First-principles data

Compound  Case  Theory  Remark  Result
monoclinic hafnium dioxide  pair made of a S atom occupying an O lattice site and a Sr atom occupying a Hf lattice site (S_O–Sr_Hf), charge +1, spin 1/2, on the O site with 3 Hf at a mean 2.08 Å, about C1 symmetry, nucleus: Hf with 6 O at 2.02 to 2.21 Å and 1 S at 2.49 Å, 2.49 Å from the atom with the most spin  r2SCAN on HSE06 geometries  this charge is never the stable one; the isotropic part lacks core polarization  ¹⁷⁷Hf isotropic hyperfine parameter a_iso -13.5 MHz; dipolar ¹⁷⁷Hf hyperfine coupling constant T (A∥ = a_iso + 2T) -0.79 MHz
Si0.5Ge0.5(001) slab with 2×1 reconstruction and H passivation of the remaining surface sites  band of the rock of SiH3 bonded to Si (mixed with the motion of the slab's own bonds; 4 modes per cell) at the reacting site after the step Si2H6(g) → SiH3* + SiH3* (at the two atoms of one dimer (bare Si and bare Si)), in-plane cell area of 2.5 nm²  DFT-PBEsol  not checked against measurements; the product may have lower forms  infrared intensity per cell for polarization perpendicular to the surface 0.8 km/mol